First-principles data

Task: estimate the HISS result for a C vacancy near the interface of SiO2 on 4H-SiC(11-20) (2.2 Å into the 4H-SiC from interface 2, at a site bonded to 4 Si) (remark: one site in one model; one charge is only metastable; the defect moves or rebonds away from this site; the same calculation in HSE06 missed its lab check).
Answer: thermodynamic charge-state transition energy (0/-2) measured from the valence band top of 4H-SiC 3.75 eV